Task: estimate the DFT (PBEsol) result for tin-doped ZrO₂ in the polar Pca2_1 phase, Sn on 6.25% of cation sites ((111) film at +2% biaxial strain, one quasi-random Zr30Sn2O64 cell) (remark: not checked against measurements).
Answer: lattice constant a 5.322 Å, lattice constant b 5.084 Å and lattice constant c 5.101 Å